[PET-OMat-S (machine-learned potential)] Al2Ga2P3As in Amm2: energy of mixing from Ga4P3As and Al4P3As in the Amm2 structure = 1.343 meV/atom
[PBEsol0] Al₃GaP₃As in Amm2 (remark: doubtful: it includes the strain energy of another functional's geometry): energy of mixing from Ga4P3As and Al4P3As in the Amm2 structure = -1.655 meV/atom